{"formula": "3C-GaP", "case": "Cr dopant on a Ga site (CrGa), charge 0, spin 3/2, about C3v symmetry, nucleus: P with 3 Ga at 2.35 to 2.38 Å and 1 Cr at 2.36 Å, 2.36 Å from the atom with the most spin, mean of 3 alike", "xc": "HSE06 hybrid DFT", "remark": "the isotropic part lacks core polarization", "isotropic component of the phosphorus-31 hyperfine tensor [MHz]": -64.9, "axial hyperfine parameter b of phosphorus-31 (with A∥ = a + 2b) [MHz]": -14.0}